Calculated properties

[HSE06-D3(BJ)//r2SCAN+rVV10] amorphous HfO2 with 6.7 F per nm², reaction C4H9S* → C4H8 + S* + H* at a full inhibitor layer of butanethiol (bound by BuSH + F* → C4H9S* + HF; 4.2 per nm²), 1.19 nm² cell (remark: r2SCAN+rVV10 missed its lab check on layers' densities and losses; one patch of a glass that a learned potential made; the slab has a lower form): E_a = 2.44 eV, reaction energy excluding product desorption = 1.24 eV, ΔE_rxn (separated products) = 1.85 eV, energy required to desorb the gaseous product = 0.61 eV
[ωB97M-V//r2SCAN+rVV10] model SiOCH: methylated a-SiO₂, 2.8 Si-CH₃ nm⁻², 1.4 OH nm⁻², reaction O-H* + Si(NCO)4 → O-Si(NCO)3* + HNCO, slab cell with a surface area of 1.45 nm² (remark: r2SCAN+rVV10 missed its lab check on barriers; one patch of a glass that a learned potential made; the slab may have a lower form): transition-state energy relative to the adsorbed state = 1.58 eV, E_TS relative to the separated reactants = 0.60 eV
[optB88-vdW//r2SCAN+rVV10] bare TiN(100) slab, reaction [C4H6O2]H* + RuO4 → [C4H6O2]ORuO2(OH)* at a full inhibitor layer of butanoic acid (bound by nPrCOOH → C4H7O2* + ½ H2; 5.6 per nm²), slab cell with a surface area of 1.78 nm² (remark: not checked against measurements; an unconfirmed saddle; the adsorbed precursor is ionized, so this holds only at about one per cell): transition-state energy relative to the adsorbed state = 1.48 eV
[optB88-vdW//r2SCAN+rVV10] a-Si₃N₄ with an areal density of 4.3 per nm² for NH₂ and 4.3 per nm² for NH, reaction N-H* + Ir(acac)3 → N-Ir(acac)2* + Hacac (Ir(acac)3 = tris(acetylacetonato)iridium), slab cell with a surface area of 2.33 nm² (remark: r2SCAN+rVV10 missed its lab check on barriers; its edge-sharing tetrahedra may be unusually reactive; one patch of a glass that a learned potential made; the slab has a lower form): transition-state energy relative to the adsorbed state = 1.69 eV, E_TS relative to the separated reactants = 0.46 eV
[optB88-vdW//r2SCAN+rVV10] amorphous Al₂O₃ (7.2 OH nm⁻²) after the ligand exchange O-H* + RuCp2 → O-Ru(C₅H₅)* + CpH, reaction Ru(C5H5)* + H2 → RuH(C5H5)* + H* (with that H on an atom that held the fragment), slab cell with a surface area of 1.11 nm² (remark: not checked against measurements; a bond of the adsorbed molecule is much longer than in the gas; one patch of a glass that a learned potential made; the slab has a lower form): transition-state energy relative to the adsorbed state = 1.03 eV
[optB88-vdW//r2SCAN+rVV10] Si(100) (2×1) reconstructed surface with every dimer atom capped by one H, reaction NiCp2 → NiC10H10* (in which the surface's Si-Si bond parts; NiCp2 = bis(cyclopentadienyl)nickel), slab cell with a surface area of 1.18 nm² (remark: r2SCAN+rVV10 missed its lab check on barriers; a spin crossing wasn't calculated; its electronic state is in doubt): transition-state energy relative to the adsorbed state = 1.50 eV, E_TS relative to the separated reactants = 0.85 eV
[rev-vdW-DF2//r2SCAN+rVV10] θ-TaN(0001), with a full layer of NH in the places of the next N, reaction Mo(CO)6 → Mo(CO)5* + CO, 0.89 nm² cell (remark: r2SCAN+rVV10 missed its lab check on barriers; a structure isn't fully relaxed; its electronic state is in doubt): transition-state energy relative to the adsorbed state = 1.36 eV, E_TS relative to the separated reactants = 1.01 eV